Simulation summary

Formula & Space group & Method & Formation energy [eV/atom] \\
\hline
Br$_4$O$_4$TiZr & C2, monoclinic & HSE06+D3(BJ) & -1.6 \\